Calculated properties

monoclinic hafnium zirconium carbide (HfZr$_{4}$C$_{4}$) (No. 12) by r2SCAN => elastic shear modulus 142 GPa, Young's modulus E 339 GPa
monoclinic SrGa(HAsO$_{4}$)(AsO$_{4}$)·2H$_{2}$O (No. 4), no spin by r2SCAN+rVV10 => E$_{f}$ -1.6 eV per atom
CsCu(SO4)2 (C2/m) by r2SCAN+U => theoretical density 3.63 g/cm3, signed distance to the hull of all other phases (positive above) 44 meV per atom
KBa3Ga5Se10Cl2 (P1) by r2SCAN+rVV10 => volume per atom 28 Å^3/atom